Computed values

| formula | symmetry | system | method | remark | result |
|---|---|---|---|---|---|
| (Mg, In)-codoped AlN (10^15.7 and 10^19 cm⁻³, respectively) grown at 900 °C with anion share 1 under a hydrogen partial pressure of 10^0 bar and post-annealed at 600 °C | - | - | VASP (PBEsol with hybrid band edges) | hydrogen from H2 or its compound with the anion, whichever gives it the lower chemical potential | acceptor ionization energy 1.22 eV |
| KNi2As2(103) slab | I4/mmm | no spin | DFT (r2SCAN) | perhaps lowered by a distortion | surface energy 0.54 J/m^2 |